crystal; space group; case; method; remark; result; measured
CoNiSi4; R-3m; neutral Si-on-Ni antisite defect, 24 atoms/cell; DFT (LDA); -; density of states within about 0.4 eV of the Fermi level 0.278 states/eV per atom; -
WGeSi; I4mm; (110) face, 6.9 Å thick film; rev-vdW-DF2; -; work function 4.58 eV; -
MoWO6; P4mm; neutral O-site vacancy (next to 1 Mo), 32 atoms/cell; DFT (PBE); -; "mean outward shift of the defect site's first shell of neighbours 0.496 Å; largest shift of a host atom 0.496 Å"; -
AuCuSn2; P3m1; -; PET-OMat-S (machine-learned potential); -; bulk modulus 71 GPa; -
alpha-GeTe; R3m; (11-20) face, 16.6 Å thick film; DFT (LDA); doubtful: it includes the strain energy of another functional's geometry; surface energy 0.43 J/m²; -
PbAs2O6; P-31m; -; DFT (r2SCAN); -; theoretical band gap 2.95 eV; -
B2 YCu; -; neutral Cu-on-Y antisite defect, 32 atoms/cell; DFT (LDA); -; density of states within about 0.4 eV of the Fermi level 0.733 states/eV per atom; -
CdZn2Se3; Imm2; -; MACE-MPA-0 (machine-learned potential); -; volume 25.7 Å³ per atom; -
PtNiGeSi; Pmc21; -; DFT (PBEsol); -; lowest optical phonon at the zone centre (negative if imaginary) 92.38 cm⁻¹; -
h-BN-type MgO; -; (11-20) face, 7.0 Å thick film; DFT (PBEsol); -; surface energy 1.24 J/m²; MgO (Fm-3m): surface energy 1.2 J/m² (single crystal, solid-vapour)
MgZn3S2Se2; P3m1; (11-20) surface, 4.0 Å film; PBEsol+D3; doubtful: it includes the strain energy of another functional's geometry; surface energy 0.60 J/m²; -
AlN; F-43m; C substituting for N, 1 in 27; DFT (r2SCAN); -; "lattice constant a 4.380 Å; mean distance from the doped site to its 4 nearest neighbours 1.947 Å; change in volume per atom 0.715 %"; -
HfPtS4; P2/m; sheet, 2 layers; rev-vdW-DF2; doubtful: the cells may differ in a second way, such as a distortion that only some of them made, so their differences needn't come from the stated change; cleavage energy 0.22 J/m²; -
ZnSe; -; (110) face, 8.0 Å thick film; hybrid DFT (HSE06); -; theoretical smallest direct gap 3.042 eV; ZnSe (F-43m): band gap 2.7 eV (p-type)
CoCu; C2/m; -; vdW-DF-cx; -; magnetic moment 0.76 μB per atom; -
Al2ClF5; I4/mmm; -; vdW-DF-cx; doubtful; hole mass (harmonic mean over directions) 1.716 m_e; -
half-Heusler MnCoTe; -; Zn-on-Co substitution, 1 in every 8 substituted; PW91; -; "density of states within about 0.4 eV of the Fermi level 0.396 states/eV per atom; spin polarisation near the Fermi level 68.00 %; net spin moment of the cell 34.91 μB; largest spin moment on one atom 3.575 μB"; -
W3Ag2; Fmmm; (010) face, 4.4 Å thick film; DFT (PBEsol); -; "mean distance to the nearest neighbour 2.624 Å; distance between the film's outermost nuclei 2.429 Å; shortest distance between two atoms 2.454 Å"; -
La3Pt3InGa2; Amm2; -; PET-MAD-S 1.6 (machine-learned potential); -; "shear modulus (Hill average) 29.97 GPa; Young's modulus (Hill average) 79.91 GPa; highest zone-centre vibration of the computed cell 158.0 cm⁻¹; energy of mixing from LaPtIn and LaPtGa in the P-62m structure -1.706 meV/atom; Poisson's ratio (Hill average) 0.333; longitudinal speed of sound in a polycrystal 3.417 km/s"; -
W3MoN4; P3m1; neutral B in an interstitial position, 32 atoms/cell; WC; -; density of states within about 0.4 eV of the Fermi level 0.578 states/eV per atom; -
SiP; -; sheet; DFT (PBEsol); -; electron affinity 4.00 eV; -
rhombohedral LiNbO3; R3c; -; DFT (PBEsol); -; bulk modulus 114 GPa; bulk modulus 117.38 GPa (trigonal, single crystal, 298 K, Hill average of single-crystal constants, adiabatic, ultrasonic pulse)
Fe2PtNi9; P4/mmm; -; DFT (LDA); doubtful: it includes the strain energy of another functional's geometry; formation energy -0.05 eV per atom; -
SrTe2; Pa-3; (001) face, 15.9 Å thick film; DFT (PBE); -; electron affinity 3.49 eV; -
PtSeTe; P3m1; sheet, 1 layer; DFT (PBEsol); doubtful; electron affinity 4.68 eV; -
MoSnSi; P3_212; (0001) face, 4.7 Å thick film; vdW-DF-cx; doubtful: it includes the strain energy of another functional's geometry; surface energy 1.38 J/m²; -
InBNSb; P3m1; (11-20) face, 7.2 Å thick film; DFT (PBEsol); -; surface energy 0.39 J/m²; -
Hf2CoCuGe2; R3m; (11-20) surface, 8.2 Å film; DFT (PBEsol); -; "mean distance to the nearest neighbour 2.445 Å; distance between the film's outermost nuclei 6.239 Å; shortest distance between two atoms 2.390 Å"; -
In4GaSb5; Imm2; -; DFT (PBEsol); -; formation energy -0.07 eV per atom; -
ScTaC2; R-3m; (11-20) face, 9.5 Å thick film; DFT (LDA); doubtful: it includes the strain energy of another functional's geometry; surface energy 3.53 J/m²; -
WMoS4; C2/m; 2D sheet, layer number N = 1; PBE0@PBE; -; electron affinity 3.34 eV; -
t-ZrO2; -; Ti-on-Zr substitution, 1 in every 8 substituted; PET-OMat-S (machine-learned potential); -; substitution energy 1.49 eV; -